Simulation summary

TiMoNi2Si2 [Pmc21]
functional: SevenNet-0 (machine-learned potential)
lowest zone-center optical phonon frequency (negative if imaginary): 96.47 cm^-1